{"formula": "tantalum aluminum boride (Ta5Al3B)", "sg": "P63/mcm, no. 193", "case": "(10-10) surface plane", "xc": "the study of adsorption in HSE06 (starting from r2SCAN's structures)", "hybrid-DFT (HSE06) adsorption energy for *H [eV]": -0.96, "ΔE_ads(OH) at the HSE06 level [eV]": -1.45, "difference in adsorption energy (H minus OH) at the HSE06 level [eV]": 0.49}
{"formula": "(0001)-oriented C1 Ge2 Mo2 surface", "sg": "P63/mmc, no. 194", "xc": "the study of adsorption in HSE06 (starting from r2SCAN's structures)", "hybrid-DFT (HSE06) adsorption energy for *H [eV]": -0.45, "hybrid-DFT (HSE06) adsorption energy for *Cl [eV]": -0.72, "difference in adsorption energies (H minus Cl) at the HSE06 level [eV]": 0.27}
{"formula": "hafnium nickel silicide (HfNiSi)", "sg": "Pnma, no. 62", "case": "(101) surface plane", "xc": "the study of adsorption in HSE06 (starting from r2SCAN's structures)", "hybrid-DFT (HSE06) adsorption energy for *H [eV]": -1.05, "hybrid-DFT (HSE06) adsorption energy for *S [eV]": -3.25, "difference in adsorption energies (H minus S) at the HSE06 level [eV]": 2.20}
{"formula": "(100)-oriented Ge1 Li5 P3 surface", "sg": "C2/c, no. 15", "xc": "the study of adsorption in HSE06 (starting from r2SCAN's structures)", "remark": "at this coverage", "hybrid-DFT (HSE06) adsorption energy for *H [eV]": -0.03, "difference in adsorption energies (H minus S) at the HSE06 level [eV]": 0.55}
{"formula": "TlAg2GaTe4", "sg": "I-4", "case": "(100) surface", "xc": "the study of adsorption in HSE06 (starting from r2SCAN's structures)", "remark": "at this coverage", "hybrid-DFT (HSE06) adsorption energy for *H [eV]": 0.47}
{"formula": "bismuth palladium sulfide (BiPdS)", "sg": "P213, no. 198", "case": "(100) surface plane", "xc": "the study of adsorption in HSE06 (starting from r2SCAN's structures)", "hybrid-DFT (HSE06) adsorption energy for *H [eV]": 0.03, "hybrid-DFT (HSE06) adsorption energy for *S [eV]": 0.30, "difference in adsorption energies (H minus S) at the HSE06 level [eV]": -0.27}
{"formula": "Ag2HgGeSeS3", "sg": "Cm", "case": "(010) surface", "xc": "the study of adsorption in HSE06 (starting from r2SCAN+rVV10's structures)", "remark": "at this coverage", "hybrid-DFT (HSE06) adsorption energy for *H [eV]": 0.74}
{"formula": "Ca-Pd-Cu compound CaPdCu", "sg": "Imma, no. 74", "case": "(001) surface plane", "xc": "the study of adsorption in HSE06 (starting from r2SCAN's structures)", "hybrid-DFT (HSE06) adsorption energy for *H [eV]": -0.721, "ΔE_ads(CO) at the HSE06 level [eV]": -1.45, "difference in adsorption energy (H minus CO) at the HSE06 level [eV]": 0.73}
{"formula": "zirconium rhodium nitride (Zr4Rh2N)", "sg": "Fd-3m, no. 227", "case": "(111) surface plane", "xc": "the study of adsorption in HSE06 (starting from r2SCAN's structures)", "hybrid-DFT (HSE06) adsorption energy for *H [eV]": -1.218}
{"formula": "Zr-Ni-Hg compound Zr2Ni2Hg", "sg": "P4/mbm, no. 127", "case": "(110) surface plane", "xc": "the study of adsorption in HSE06 (starting from r2SCAN's structures)", "hybrid-DFT (HSE06) adsorption energy for *H [eV]": -1.05}
{"formula": "(10-10)-oriented wurtzite LiCl surface", "xc": "the study of adsorption in HSE06 (starting from r2SCAN's structures)", "hybrid-DFT (HSE06) adsorption energy for *H [eV]": 2.28}
{"formula": "LaSbS3", "sg": "P21/c", "case": "(100) surface", "xc": "the study of adsorption in HSE06 (starting from r2SCAN+rVV10's structures)", "hybrid-DFT (HSE06) adsorption energy for *H [eV]": 0.71}
{"formula": "(001)-oriented N1 Si1 Ti3 surface", "sg": "P4/mmm, no. 123", "xc": "the study of adsorption in HSE06 (starting from r2SCAN's structures)", "hybrid-DFT (HSE06) adsorption energy for *H [eV]": -0.69}
{"formula": "Mg-Zr compound Mg4Zr", "sg": "C2/m, no. 12", "case": "(40-1) surface plane", "xc": "the study of adsorption in HSE06 (starting from r2SCAN's structures)", "hybrid-DFT (HSE06) adsorption energy for *H [eV]": -0.62, "hybrid-DFT (HSE06) adsorption energy for *S [eV]": -2.59, "difference in adsorption energies (H minus S) at the HSE06 level [eV]": 1.98}
{"formula": "InSiS3", "sg": "P-31m", "case": "(0001) surface", "xc": "the study of adsorption in HSE06 (starting from r2SCAN's structures)", "hybrid-DFT (HSE06) adsorption energy for *H [eV]": 1.42}
{"formula": "Y-Ni compound YNi2", "sg": "Fd-3m, no. 227", "case": "(100) surface plane", "xc": "the study of adsorption in HSE06 (starting from r2SCAN's structures)", "hybrid-DFT (HSE06) adsorption energy for *H [eV]": -1.06}